According to r2SCAN+rVV10, the reaction Ru(tmm)(CO)3 → Ru(tmm)(CO)2* + CO* (Ru(tmm)(CO)3 = tricarbonyl(trimethylenemethane)ruthenium) at a full inhibitor layer of dichlorodimethylsilane (bound by SiMe2Cl2 → SiC2H5Cl2* + ½ H2; 2.5 per nm²), less one molecule per cell, on clean Ru(0001) surface (surface cell area 1.57 nm²) (remark: the inhibitors move aside, over an unknown barrier) has a net Bader charge of the reacting C atom at the TS of 0.76 e.